DFT results

V2Pd3 (No. 139)
functional: r2SCAN meta-GGA
CIELAB lightness: 81
colour parameter a*: 1
CIE 1976 b* coordinate: 1
C*: 2

Sc8As3Te4S (No. 166)
functional: r2SCAN meta-GGA
CIELAB lightness: 63
colour parameter a*: 1
CIE 1976 b* coordinate: 2
C*: 2

ScRu2RhGa4 (No. 166)
functional: r2SCAN meta-GGA
CIELAB lightness: 77
colour parameter a*: -2
CIE 1976 b* coordinate: -1
C*: 2

In3Te2Se2 (No. 12)
functional: r²SCAN+rVV10
CIELAB lightness: 64
colour parameter a*: 3
CIE 1976 b* coordinate: -11
C*: 11

Sc6Si2AsSe3 (No. 12)
functional: r2SCAN meta-GGA
CIELAB lightness: 69
colour parameter a*: 3
CIE 1976 b* coordinate: 4
C*: 6

BaZrAs2 (No. 160)
functional: r²SCAN+rVV10
CIELAB lightness: 62
colour parameter a*: 8
CIE 1976 b* coordinate: -2
C*: 8

YAgAu (No. 129)
functional: r2SCAN meta-GGA
CIELAB lightness: 76
colour parameter a*: 0.00
CIE 1976 b* coordinate: -2
C*: 2

Nd2Rh2In (P4/mbm)
functional: r2SCAN meta-GGA
CIELAB lightness: 80
colour parameter a*: -2
CIE 1976 b* coordinate: 4
C*: 4

CaYbSbI (No. 160)
functional: r²SCAN+rVV10
CIELAB lightness: 60
colour parameter a*: -2
CIE 1976 b* coordinate: 0.00
C*: 2

YPd4Sn12 (No. 204)
functional: r2SCAN meta-GGA
CIELAB lightness: 87
colour parameter a*: -4
CIE 1976 b* coordinate: 3
C*: 5

MgAu3Zn2 (No. 123)
functional: r2SCAN meta-GGA
CIELAB lightness: 90
colour parameter a*: -2
CIE 1976 b* coordinate: -5
C*: 5

marcasite-type NiAs2
functional: r2SCAN meta-GGA
CIELAB lightness: 81
colour parameter a*: -1
CIE 1976 b* coordinate: 0.00
C*: 1